crystal	theory	result
(21-34) twin boundary of MoP with the WC structure	r2SCAN meta-GGA	closest Mo-Mo approach 2.90 Å; shortest Mo–P interatomic distance 2.32 Å; closest P-P approach 2.25 Å
Σ51 (117)[1-10] symmetric tilt grain boundary in bcc Mo	r2SCAN meta-GGA	closest Mo-Mo approach 2.58 Å